Calculated properties

## Mo<sub>2</sub>CrRh<sub>9</sub> (P4/mmm)
r2SCAN meta-GGA results
mean Bader basin volume (Mo): 12.4 Å³
mean Bader basin volume (Cr): 10.0 Å³
mean Bader basin volume (Rh): 14.7 Å³

## FrBi(SeO<sub>4</sub>)<sub>2</sub> (R-3)
r2SCAN meta-GGA results
mean Bader charge (Fr): 0.94 e
mean Bader charge (Bi): 2.17 e
mean Bader charge (Se): 2.96 e
mean Bader charge (O): -1.13 e

## Li4GeV2SiO10 (P-4m2)
r2SCAN+U results
electron mass (in the ab plane): 5.6 m_e
electron mass (along c): 5.1 m_e

## Hf<sub>2</sub>MnAl<sub>3</sub> (R-3m)
r2SCAN meta-GGA results
energy of formation: -0.48 eV/atom